Computed values

thermal ALD of Mo on Mo(111) from Mo(C6H6)2, then H2O, doses: 10 Pa for 2 s then 100 Pa for 10 s, with 5 s purges / a mean-field microkinetic model on rev-vdW-DF2 (worse than guessing on published processes) (remark: this model missed its lab check; the model has no sink for the precursor's carbon, so any that stays limits growth; saturation is unsure, as dense layers rebuild the surface; self-limited growth, with solid MoO2 favoured) / net Mo growth per cycle (200 °C) 1.1 atoms/nm² / net Mo growth per cycle (300 °C) 1.5 atoms/nm²
thermal ALD process for MoSi2 with MoF6 as the first precursor and SiH3N(CH3)2 as the second reactant on Si-terminated tetragonal MoSi2(112), doses: 10 Pa for 2 s then 100 Pa for 10 s, with 5 s purges / a mean-field microkinetic model on RPBE//rev-vdW-DF2 (worse than guessing on published processes) (remark: this model missed its lab check; some by-products' volatility is assumed; saturation is unsure, as dense layers rebuild the surface; no growth of MoSi2; that may be false, as this functional puts deposition too far uphill) / net Mo growth per cycle (200 °C) 0.00 atoms/nm² / net Si growth per cycle (200 °C) 0.00 atoms/nm² / net Mo growth per cycle (300 °C) 0.00 atoms/nm² / net Si growth per cycle (300 °C) -0.079 atoms/nm²